r²SCAN on r²SCAN+rVV10 geometries predicts that a surface Au atom (bonded to 9 Au, and to Mo of the adsorbate; 0.1 Å above the adsorbate-free surface's top heavy atom) beside the adsorbed product of the step MoO2Cl2 → MoO2Cl* + Cl* on clean Au(111) (coverage 0.86 per nm²) (remark: the real surface's full reconstruction is left out; the product may have lower forms) has a Bader charge on Au in the ground state of -0.18 e and a Bader charge on core-ionised Au, counting the hole's positive charge of 0.12 e.